DFT results

amorphous phase of In-Ga-Zn-O with 1:2:1 cation stoichiometry, O atom (neighbours In at 2.05 Å (which has 5 O), In at 2.11 Å (5 O), In at 2.14 Å (4 O); 3.02 Å from the defect) at an O vacancy (charge 0; the missing O was bonded to 1 In and 2 Ga; nearest metals In at 1.6 Å, Ga at 1.7 Å, Ga at 2.9 Å, In at 3.1 Å and Zn at 3.4 Å) by r2SCAN with half a core hole (remark: such values missed their lab check; a learned potential made the glass; includes a lasting rearrangement of the glass) → ΔE_onset (O K-edge XAS, relative to the same atom without the defect) -0.54 eV, E_centroid(with defect) − E_centroid(without defect) for the same atom's O K-edge absorption 0.10 eV
hcp Ti, In–vacancy pair, in the energetically most favorable arrangement on its migration route by RPBE (remark: a rival form or path lies close; the same calculation in PBEsol missed its lab check) → minimum principal component of the elastic dipole tensor (positive = expansive) -2.5 eV, intermediate eigenvalue of the elastic dipole tensor (positive for lattice expansion) -1.1 eV, largest eigenvalue of the defect force-dipole tensor (positive when the defect expands the lattice) -0.4 eV
GaAs (F-43m), under uniaxial strain perpendicular to (100), in-plane lattice parameters fixed by GGA-PBEsol → Cauchy stress at 1.2% tensile strain 1.29 GPa, Cauchy stress at 3% tensile strain 3.16 GPa, Cauchy stress at 6% tensile strain 6.05 GPa, Cauchy stress at 9% tensile strain 8.65 GPa, Cauchy stress at 12% tensile strain 11.0 GPa, Cauchy stress at 15% tensile strain 13.0 GPa
Ta (Im-3m), isolated 1.17 nm thick (110) slab, 5-atomic-layer slab, ordered O adsorption on the top side at a coverage of 6.5 × 10¹⁴ atoms/cm², conduction along [001] at 300 K by PBEsol on rescaled r2SCAN geometries (remark: not checked against measurements) → ballistic conductance divided by width (G_b/W) 21.0 G₀/nm, conductance per unit cross-section in the ballistic limit 1.40 ×10¹⁵ S/m², ballistic conductance per unit area normalised by its bulk value 0.757, conductivity normalised by its bulk value at the same constant τ 0.565, ballistic conductance normalized to the clean-film value in the same crystallographic direction 0.836
reaction 4 [Al(N(CH3)2)3]2(g) + Ta(CH3)3Cl2(g) → Al3Ta(s) + 3 Al(N(CH3)2)2(CH3)(g) + 2 Al(N(CH3)2)2Cl(g) + 7 HN(CH3)2(g) + 7 CH3NCH2(g) by ωB97M(2) with measured sublimation enthalpies and rev-vdW-DF2's formation energy of the solid (remark: the same calculation in ωB97M-V missed its lab check) → enthalpy change of the reaction at 298 K 17.49 eV
bare α-MoO3(010), recoil ejection of O from the surface, 7.439 eV primary knock-on atom O in the topmost position, 1 O–Mo bond to the slab, directed along the normal toward vacuum, 1.29 nm² cell, 0 K, one simulation by r2SCAN molecular dynamics → maximum restoring force F_max on O 7.80 eV/Å, oxygen height increase Δh at peak force 0.44 angstrom, angle between the flight direction and the surface normal as the O comes clear 7 °, surface-parallel component of the O kinetic energy at escape 0.01 eV, E_k(slab) when the O gets clear of the surface 0.42 eV, maximum substrate atom displacement at the moment of O escape 0.61 angstrom
wurtzite CdS, substitutional Si impurity at the Cd site, chemical potentials referenced to the elemental phases by HSE (remark: not checked against measurements) → defect formation energy at mid-gap 0.38 eV, ground-state defect charge for E_F − E_V = E_g/2 2 e, defect formation energy at the valence band maximum (q = +2) -1.84 eV
Ga-N bond breaking by HCl(aq) in GaN modeled as a Ga(OH)2(H2O)-NH2 cluster, explicit solvation by 3 extra waters, 1 molar etchant in preassociated form, bond from metal to entering group formed first by ωB97M-V/C-PCM//B3LYP-D4 (remark: this method missed its lab check; the metal has fewer neighbors than in many solids, so may react far more easily than its film; the metal may hold too few waters; ωB97M-V's barriers on metals are below measured ones) → Gibbs free energy barrier at 25 °C (largest rise from the reactants or any preceding minimum) 35.3 kJ mol⁻¹, log₁₀(k_TST/s⁻¹) per bond (25 °C, [preassociated etchant] = 1 M) 6.6